Computed values

compound; case; theory; remark; ground-state Bader charge of Cu [e]; q_Bader(Cu) with the core hole (hole charge included) [e]; range of initial-state Cu 2p3/2 core-level shifts among like atoms (max − min) [eV]
clean Cu(111) surface; "surface Cu atom (bonded to 9 Cu, and to Mg of the adsorbate; level with the adsorbate-free surface's top heavy atom; one of 3 alike) beside reacted MgCp2 (split into C5H5Mg (on Cu) and C5H5 (on Cu)), adsorption density 1.14 nm⁻²"; r2SCAN on r2SCAN+rVV10 geometries; other products may be lower; -0.27; 0.21; 0.06